hydroxylated monoclinic ZrO2 (-111) with terminal OH, bridging OH and H2O densities of 2.3, 2.3 and 2.3 nm⁻² respectively, reaction O-H* + AlCl3 → O-AlCl2* + HCl (first ligand exchange), 1.33 nm² supercell by RPBE//r2SCAN+rVV10 (remark: not checked against measurements) -> reaction energy (from the separated reactants to the separated products, at the best site found) -1.21 eV
a parallel bilayer of MgCl2 on HfS2 in AbC CaB stacking, sites lettered from the bottom, anions in capitals, strained to a common lattice by HSE06-D3(BJ) on r2SCAN+rVV10 geometries (remark: not checked against measurements) -> electrostatic potential step (vacuum above minus below) 65.3 mV